Calculated properties

* reaction Ru(C2H4)Cp(CO)2* → RuCp(CO)2* + C2H4* on Ru(10-11): harmonic transition-state theory on optB88-vdW//rev-vdW-DF2 (remark: the same calculation in rev-vdW-DF2 missed its lab check on barriers; DFT didn't follow the whole path) log10 of the reverse rate constant in s⁻¹ at 300 °C, per site at unit coverages 8.1
* the (111) twin boundary in MnP-type NiSi: r2SCAN (remark: not checked against measurements; the cut leaves faces that lie above the crystal's plain ones) work of separation into two free surfaces 3.09 J/m^2
* gas-phase reaction Fe(C6H6)(cod) → Fe(C6H6) + cod, cod: 1,5-cyclooctadiene: ωB97M-V//PBE0-D3(BJ) (remark: not checked against measurements; the functionals disagree widely; spin-contaminated) BDE at 298 K 201.2 kJ mol⁻¹, Gibbs free energy change of the reaction at 298 K and 1 bar 137 kJ mol⁻¹, Gibbs free energy change of the reaction at 500 K and 1 bar 93 kJ mol⁻¹, Gibbs free energy change of the reaction at 700 K and 1 bar 50 kJ mol⁻¹
* otherwise H-covered 4H-SiC(112̄0), reaction CH3* → CH2* + H* (decomposition of an adsorbed fragment; the group's H moves to a surface C atom that is bonded to its site) at two bonded surface atoms (Si-CH3 and bare C), 1.07 nm² surface cell: rev-vdW-DF2//r2SCAN+rVV10 (remark: not checked against measurements) energy of reaction 0.08 eV
* an isolated pair of neutral Br and Ba atoms, lowest electronic state found, relative to the separate atoms: scalar-relativistic LDA (remark: not checked against measurements) V(r = 2.2 Å) -1.917 eV, V(r = 2.4 Å) -3.790 eV
* an isolated pair of neutral Lu and Os atoms, lowest electronic state found, head-on collision, by centre-of-mass energy: scalar-relativistic ωB97M-V (remark: not checked against measurements; lacks spin-orbit coupling, which matters here) minimum interatomic separation R_min in a collision at 1 eV 1.824 angstrom, minimum interatomic separation R_min in a collision at 3 eV 1.746 angstrom, minimum interatomic separation R_min in a collision at 10 eV 1.589 angstrom, minimum interatomic separation R_min in a collision at 30 eV 1.411 angstrom, minimum interatomic separation R_min in a collision at 100 eV 1.186 angstrom
* monoclinic zirconia, O-site N, charge +2, spin 1/2, on the O site with 3 Zr at a mean 2.09 Å, about C1 symmetry, nucleus: Zr with 7 O at 2.03 to 2.29 Å, 3.12 Å from the atom with the most spin: HSE06 CQ(⁹¹Zr) -34.0 MHz, nuclear quadrupole coupling asymmetry η 0.71, Voronoi spin population of the atom 0.011 electrons, Ns↑ − Ns↓ in the atom's PAW sphere 0.003 electrons, integrated p spin density inside the atomic PAW sphere 0.001 electrons, atomic d spin population ρd (PAW sphere) 0.006 electrons
* Y2Ni12P7 (P-6), r2SCAN structure: r2SCAN ballistic-limit conductance per cross-sectional area, current crossing the (0001) plane 0.414 ×10¹⁵ S/m², ballistic-limit conductance per cross-sectional area, current crossing the (101̄0) plane 0.167 ×10¹⁵ S/m², ballistic-limit conductance per cross-sectional area, current crossing the (112̄0) plane 0.168 ×10¹⁵ S/m², ballistic-limit conductance per cross-sectional area, current crossing the (101̄1) plane 0.386 ×10¹⁵ S/m²
* clean (110) facet of Mo, reaction triazole → C2H2N3* + H* (by C-H scission; triazole = 1,2,4-triazole), in-plane cell area 1.12 nm², pressure of the gas 10 Pa: transition-state theory on rev-vdW-DF2//r2SCAN+rVV10 (remark: this method missed its lab check on sticking probabilities; with estimated vibrations) log10 of the site-normalised net rate (s⁻¹) at 150 °C, parallel reactions not considered 4.2, log10 of the site-normalised net rate (s⁻¹) at 250 °C, parallel reactions not considered 4.4, log10 of the site-normalised net rate (s⁻¹) at 350 °C, parallel reactions not considered 4.4, log10 of the site-normalised net rate (s⁻¹) at 450 °C, parallel reactions not considered 4.4
* Os (osmium) (P6₃/mmc, No. 194), H hopping between interstitial positions: r2SCAN+rVV10 on rescaled r2SCAN geometries (remark: the same calculation in r2SCAN missed its lab check on activation energies) classical migration barrier in the [001] direction (no zero-point correction) 0.44 eV, diffusion barrier along [001] with r2SCAN zero-point correction 0.51 eV
* Si(100)-(2×1) with H-Si-Si-H surface dimers (one H per dimer atom), reaction Si-H* + HfCp(NMe2)3 → Si-NMe2* + HfH(C5H5)(NMe2)2 (HfCp(NMe2)3 = (cyclopentadienyl)tris(dimethylamido)hafnium), in-plane cell area 1.18 nm², pressure of the gas 10 Pa: transition-state theory on ωB97M-V//r2SCAN+rVV10 (remark: r2SCAN+rVV10 missed its lab check on sticking probabilities; a lower path may exist; with estimated vibrations) log10 of the rate constant from the adsorbed state in s⁻¹ at 250 °C 1.4
* MgO (magnesium oxide), K at an interstitial site: r2SCAN Bader charge on K for defect charge state q = +1 0.65 e
* free-standing (1̄11) slab of monoclinic (P21/c) Hf₀.₅Zr₀.₅O₂ with 5 cation layers, hafnium and zirconium occupying alternate planes, 6 H₂O added to each face of the 44 Å² cell: r2SCAN+rVV10 (remark: not checked against measurements; some molecules are loosely bound and turn easily; sensitive to the arrangement of H) mean bond distance of OH bridging 2 cations on the side with the higher vacuum level 2.21 angstrom, mean QTAIM charge of OH bonded to 2 cations at the surface with the higher vacuum energy level -0.70 e, mean Bader charge of H2O bound to no cations (at the face with the higher vacuum level) -0.01 e, average bond distance d_avg on the higher-vacuum-level face for H₂O coordinated by 1 cation 2.30 angstrom, avg. Bader charge of 1-fold cation-coordinated H₂O on the slab face with higher E_vac 0.00 e
* gas-phase DEA channel BF₃(NH₃) + e⁻ → BF₃⁻ + NH₃: ωB97M-V//ωB97X-D3(BJ) (remark: not checked against measurements) thermodynamic threshold energy at 0 K 1.41 eV
* an adatom of Au on free-standing monolayer SnO: r2SCAN+rVV10 (remark: not checked against measurements) binding energy of the free neutral atom to the sheet (positive if bound) 2.06 eV
* amorphous SiO₂ with an areal fluorine density of 4.1 atoms/nm², etch step (*O)2SiF2 + COF2(g) → (*O)SiF3 + *OCOF (COF2 breaking the Si-O back bond), attack on the 1.61 Å bond of the Si with pre-reaction bonds to F (1.56, 1.58 Å) and O (1.60, 1.61 Å), in a cell of 1.45 nm²: rev-vdW-DF2//r2SCAN+rVV10 (remark: r2SCAN+rVV10 missed its lab check on barriers; one patch of a glass that a learned potential made; one site of one small amorphous model; the surface is metastable, as it has a lower form) barrier height ΔE‡ above the adsorbed pre-reaction complex 1.66 eV, energy of the transition state with respect to the infinitely separated reactants 1.36 eV, reverse barrier 1.45 eV, overall activation barrier ΔE‡ (largest uphill difference between any state and a subsequent one) 1.66 eV